Computed values

r²SCAN run on SrPdCuAl5 (No. 44) finished: average Bader volume of Sr = 18.8 Å³, average Bader volume of Pd = 34.1 Å³, average Bader volume of Cu = 27.4 Å³, average Bader volume of Al = 13.3 Å³
r²SCAN run on Y2Ni (No. 62) finished: average Bader volume of Y = 19.1 Å³, average Bader volume of Ni = 32.7 Å³
r2SCAN+rVV10 run on C12H15N3S (No. 2) finished: average Bader volume of C = 9.6 Å³, average Bader volume of H = 6.2 Å³, average Bader volume of N = 13.1 Å³, average Bader volume of S = 30.1 Å³
r²SCAN run on Sc4RuPd2In (R-3m) finished: average Bader volume of Sc = 11.1 Å³, average Bader volume of Ru = 26.2 Å³, average Bader volume of Pd = 25.4 Å³, average Bader volume of In = 27.0 Å³
r²SCAN run on La2IrAu3Al4 (P-4m2) finished: average Bader volume of La = 21.7 Å³, average Bader volume of Ir = 29.1 Å³, average Bader volume of Au = 32.0 Å³, average Bader volume of Al = 8.5 Å³
r2SCAN+rVV10 run on Rb2TlAgCl4 (Cmcm) finished: average Bader volume of Rb = 27.3 Å³, average Bader volume of Tl = 34.1 Å³, average Bader volume of Ag = 23.0 Å³, average Bader volume of Cl = 34.9 Å³
r2SCAN+U run on Ag4NiTeO6 (No. 2) finished: average Bader volume of Ag = 19.1 Å³, average Bader volume of Ni = 8.9 Å³, average Bader volume of Te = 8.7 Å³, average Bader volume of O = 11.9 Å³
r²SCAN run on Au4SnP10 (No. 160) finished: average Bader volume of Au = 23.5 Å³, average Bader volume of Sn = 20.0 Å³, average Bader volume of P = 18.0 Å³
r2SCAN+U run on Rb2WF6 (No. 164) finished: average Bader volume of Rb = 24.3 Å³, average Bader volume of W = 10.9 Å³, average Bader volume of F = 15.2 Å³
r²SCAN run on Mg2AgAu (Fm-3m) finished: average Bader volume of Mg = 5.9 Å³, average Bader volume of Ag = 25.9 Å³, average Bader volume of Au = 32.9 Å³
r²SCAN run on Y2Ni2GaAl (No. 6) finished: average Bader volume of Y = 15.3 Å³, average Bader volume of Ni = 21.3 Å³, average Bader volume of Ga = 19.7 Å³, average Bader volume of Al = 14.2 Å³
r2SCAN+U run on AgMn3O8 (No. 12) finished: average Bader volume of Ag = 15.7 Å³, average Bader volume of Mn = 7.5 Å³, average Bader volume of O = 14.0 Å³
r2SCAN+U+rVV10 run on AgMn5Cl12 (No. 12) finished: average Bader volume of Ag = 16.4 Å³, average Bader volume of Mn = 11.2 Å³, average Bader volume of Cl = 28.3 Å³
r2SCAN+rVV10 run on LiPaSe3 (No. 15) finished: average Bader volume of Li = 4.1 Å³, average Bader volume of Pa = 19.8 Å³, average Bader volume of Se = 37.2 Å³
r2SCAN+U+rVV10 run on Rb3MoBr6 (P21/c) finished: average Bader volume of Rb = 29.0 Å³, average Bader volume of Mo = 15.4 Å³, average Bader volume of Br = 41.6 Å³
r2SCAN+U run on Pb2CrF7 (P21/c) finished: average Bader volume of Pb = 20.8 Å³, average Bader volume of Cr = 7.5 Å³, average Bader volume of F = 13.8 Å³
r²SCAN run on LaMgAg (No. 189) finished: average Bader volume of La = 26.6 Å³, average Bader volume of Mg = 12.0 Å³, average Bader volume of Ag = 40.4 Å³
r2SCAN+rVV10 run on Pd2TiTe6 (No. 12) finished: average Bader volume of Pd = 17.6 Å³, average Bader volume of Ti = 11.0 Å³, average Bader volume of Te = 33.1 Å³
r2SCAN+rVV10 run on K5AgCl6 (C2/m) finished: average Bader volume of K = 20.8 Å³, average Bader volume of Ag = 21.7 Å³, average Bader volume of Cl = 35.7 Å³
r²SCAN run on HfTiZnC (R3m) finished: average Bader volume of Hf = 13.9 Å³, average Bader volume of Ti = 10.2 Å³, average Bader volume of Zn = 21.9 Å³, average Bader volume of C = 13.4 Å³
r2SCAN+U+rVV10 run on CoPdCl4 (No. 15) finished: average Bader volume of Co = 10.6 Å³, average Bader volume of Pd = 17.1 Å³, average Bader volume of Cl = 26.4 Å³
r2SCAN+U run on Cs2PuI4Cl2 (C2/m) finished: average Bader volume of Cs = 41.5 Å³, average Bader volume of Pu = 19.9 Å³, average Bader volume of I = 53.0 Å³, average Bader volume of Cl = 36.2 Å³
r²SCAN run on HfMoMn4 (No. 216) finished: average Bader volume of Hf = 14.3 Å³, average Bader volume of Mo = 19.4 Å³, average Bader volume of Mn = 13.9 Å³
r²SCAN run on CrRh2Se4 (No. 12) finished: average Bader volume of Cr = 11.1 Å³, average Bader volume of Rh = 15.6 Å³, average Bader volume of Se = 23.2 Å³